Q: What does HSE give for the (C_{O}–La_{Hf}) defect complex in monoclinic ordered Hf₀.₅Zr₀.₅O₂ (Pc, No. 7) (ordered alloy structure)?
A: The net magnetic moment of the defect with charge +1 is 0 μ_B, the net magnetic moment of the defect with charge -1 is 0 μ_B and the net magnetic moment of the defect with charge -3 is 0 μ_B.

Q: What does r²SCAN+U give for the (11-1) surface of AgCuCrF6 (C2/c) (ending in half a plane of Ag over F and Cu)?
A: The calculated E_gap at the surface is 0.27 eV.

Task: estimate the r²SCAN result for the (110) facet of orthorhombic Ti₃WIr₂ (Cmmm, No. 65) (terminated by a half layer of Ti over Ir, Ti and W).
Answer: electron work function 4.0 eV

Q: What does r²SCAN with HSE06 band edges give for Be_{B} in rhombohedral K₇BaY₂B₁₅O₃₀ (R32, No. 155) (9d: 0.75, 0, 0) (remark: further charges may be stable)?
A: The no. of unpaired e⁻ (charge 0) is 1 and the no. of unpaired e⁻ (charge -1) is 0.00.

Q: What does DD-RSH-CAM give for Pt on Li's site in Li2Pt(IO3)6 (P3) (site 1b at 1/3 2/3 0.45) (remark: further charges may be stable)?
A: The triple donor level (3+/2+) above E_v is 1.77 eV, the triple donor level (3+/2+) below E_c is 3.14 eV, the double donor level (2+/+) above E_v is 2.22 eV and the double donor level (2+/+) below E_c is 2.69 eV.

Task: estimate the r²SCAN with HSE06 band edges result for Al_{Ti} in rhombohedral barium metatitanate (R3m, No. 160).
Answer: no. of unpaired e⁻ (charge +1) 0.00, no. of unpaired e⁻ (charge 0) 1 and no. of unpaired e⁻ (charge -1) 0.00

Q: What does r²SCAN+rVV10 give for the (022̄1) facet of rhombohedral Te (tellurium) (R3̄, No. 148) (terminated by Te over Te and Te)?
A: The mean tensile surface stress (τ_11 + τ_22)/2 is 0.4 N/m.

Task: estimate the r²SCAN with HSE06 band edges result for Sc on Mg's site in MgCN2 (R-3m) (remark: further charges may be stable).
Answer: transition level (+/-) above E_v 3.75 eV, transition level (+/-) below E_c 1.34 eV, double acceptor level (-/2-) above E_v 4.78 eV and double acceptor level (-/2-) below E_c 0.30 eV

Q: What does r²SCAN with HSE06 band edges give for Vac_{La} in tetragonal La₂Ag₂O₂TeSe (P4mm, No. 99) (Wyckoff position 1a at (0, 0, 0.36), chemical potentials most favourable to the defect)?
A: The defect formation energy at the valence band maximum (q = +1) is 4.20 eV, the defect formation energy at the valence band maximum (q = 0) is 3.56 eV, the defect formation energy at the valence band maximum (q = -1) is 3.58 eV, the defect formation energy at the valence band maximum (q = -2) is 3.68 eV and the defect formation energy at the valence band maximum (q = -3) is 3.90 eV.

Task: estimate the r²SCAN+rVV10 result for the (110) facet of orthorhombic ordered Mg₀.₇₅Hg₀.₂₅Se (Pmn2₁, No. 31) (terminated by MgSe over MgSe and MgSe).
Answer: surface energy σ 0.6 J m-2

Task: estimate the r²SCAN result for the (011̄2) facet of rhombohedral Ba₃Sc₄O₉ (R3̄, No. 148) (terminated by a half layer of BaO over O, from the bulk band edges).
Answer: VBM depth below vacuum 4.4 eV

Task: estimate the r²SCAN result for the (101̄1) facet of rhombohedral Sr₂LaMg₉ (R3̄m, No. 166) (terminated by a half layer of La over Mg).
Answer: out-of-plane displacement of outer lanthanum atoms (positive away from the slab centre) -0.58 angstrom

Task: estimate the r²SCAN result for the (100) facet of cubic YbB₆ (ytterbium hexaboride) (Pm3̄m, No. 221) (terminated by a half layer of Yb over B).
Answer: mean tensile surface stress (τ_11 + τ_22)/2 -0.3 N/m

Task: estimate the r²SCAN result for neutral Vac_{Sr} in tetragonal SrCo₂Ge₂ (I4/mmm, No. 139) (Sr-rich).
Answer: formation enthalpy 3.7 eV

Task: estimate the HSE result for F on Se's site in Mg2Zn3SeS4 (I-4m2).
Answer: donor level (+/0) above E_v 2.60 eV, donor level (+/0) below E_c 0.93 eV, acceptor level (0/-) above E_v 3.12 eV and acceptor level (0/-) below E_c 0.41 eV

Task: estimate the r²SCAN with HSE06 band edges result for Mg_{Na} in monoclinic Na₈Ga₂O₇ (P2₁/c, No. 14) (lattice site 4e (-0.0, 0.23, 0.13), growth environment where the defect forms most readily) (remark: further charges may be stable).
Answer: defect formation energy at mid-gap -0.54 eV

Q: What does HSE give for the (111̄) facet of monoclinic YCu₂O₄ (C2/c, No. 15) (terminated by O over YO, from the bulk band edges)?
A: The VBM depth below vacuum is 6.3 eV.

Task: estimate the r²SCAN with HSE06 band edges result for La_{Ca} in orthorhombic ordered Ba₁.₅Ca₀.₅Si (Ibam, No. 72) (at the defect's most favorable μ limit) (remark: further charges may be stable).
Answer: defect formation energy at mid-gap -0.10 eV

Task: estimate the r²SCAN result for the (001) facet of triclinic Rb₂Cu(H₂P₂O₇)₂·2H₂O (P1̄, No. 2) (terminated by O over H).
Answer: surface energy σ 0.1 J m-2

Task: estimate the r²SCAN result for the (010) surface of Y4Co2InGe4 (C2/m) (ending in Y4Co2InGe4 over Y4Co2InGe4).
Answer: magnetic moment within the atomic spheres of the uppermost Co atoms 1.33 μ_B

Q: What does r²SCAN with HSE06 band edges give for Al on Ge's site in pseudowollastonite-type BaGeO3 (C2/c) (site 4e at 0 0.83 0.25)?
A: The ZPL position for electron capture by a center of charge 0 is 3.87 eV, the lattice relaxation energy for electron capture by the 0 charge state is 0.94 eV, the average phonon energy for electron capture in charge state 0 is 48 meV, the lower bound on the Huang–Rhys factor S for electron capture in charge state 0 is 19.5, the classical barrier for nonradiative electron capture in the 0 charge state is 2.29 eV and the peak photon energy emitted if electron capture by the 0 charge state is radiative is 2.93 eV.

Q: What does r²SCAN with HSE06 band edges give for Oᵢ in α-aluminum(III) oxide (remark: further charges may be stable)?
A: The donor level (+/0) above E_v is 1.24 eV, the donor level (+/0) below E_c is 6.85 eV, the transition level (0/2-) above E_v is 4.32 eV and the transition level (0/2-) below E_c is 3.77 eV.

Task: estimate the r²SCAN result for the (100) surface of CaCuF4 (I4/mcm) (ending in 2 F over CaCu).
Answer: surface energy σ 0.6 J m-2

Q: What does r²SCAN+U+rVV10 give for rhombohedral CaMn₃Br₈ (R3̄m, No. 166)?
A: The layer exfoliation energy is 11.8 meV Å⁻², the energy cost per atom of exfoliating a layer is 53 meV/atom, the monolayer IP is 7.05 eV and the electron affinity of an isolated layer is 3.28 eV.

Task: estimate the r²SCAN result for the (201̄) facet of monoclinic Ba₂Pd(PO₄)₂ (C2/m, No. 12) (terminated by Ba over O).
Answer: out-of-plane displacement of outer barium atoms (positive away from the slab centre) -0.31 angstrom

Q: What does r²SCAN with HSE06 band edges give for Hᵢ in monoclinic Hf₃N₄ (trihafnium tetranitride) (C2/m, No. 12)?
A: The donor level (+/0) below E_c is 0.00 eV.

Task: estimate the r²SCAN result for the (001) facet of tetragonal Y₂BiO₂ (I4/mmm, No. 139) (terminated by a half layer of Bi over Y).
Answer: out-of-plane displacement of outer bismuth atoms (positive away from the slab centre) -0.05 angstrom

Q: What does DD-RSH-CAM give for As_{Cl} in cubic Ca₃AsCl₃ (Pm3̄m, No. 221)?
A: The donor level (+/0) above E_v is 0.99 eV, the donor level (+/0) below E_c is 2.68 eV, the acceptor level (0/-) above E_v is 1.31 eV, the acceptor level (0/-) below E_c is 2.36 eV, the double acceptor level (-/2-) above E_v is 2.73 eV and the double acceptor level (-/2-) below E_c is 0.94 eV.

Task: estimate the r²SCAN result for the (112̄1) facet of hexagonal MnRuAs (P6̄2m, No. 189) (terminated by RuAs over Mn and, on the other side, terminated by 2 As over 2 Mn).
Answer: avg. surface energy γ_s 1.27 J m-2 and mean direction-averaged surface stress (tensile positive) 2.2 N/m

Q: What does HSE give for Vac_{Si} in zircon-type ZrSiO₄ (remark: v_Si(0) can rearrange into a lower defect; the host may rearrange around v_Si(0); the host may rearrange around v_Si(-1); v_Si can rearrange into a lower defect)?
A: The acceptor level (0/-) above E_v is 2.27 eV and the acceptor level (0/-) below E_c is 4.18 eV.

Task: estimate the HSE result for the (102) facet of tetragonal Ru₂Ge₃ (P4̄c2, No. 116) (terminated by Ge over Ge and 2 Ru, from the bulk band edges).
Answer: VBM depth below vacuum 4.2 eV

Task: estimate the r²SCAN result for the (101) facet of orthorhombic Ba₃InGaSn₂ (Imm2, No. 44) (terminated by Ba over Sn, Ba, Sn, Ba and Ga and, on the other side, terminated by In over Ga).
Answer: avg. surface energy γ_s 0.68 J m-2 and mean direction-averaged surface stress (tensile positive) 0.6 N/m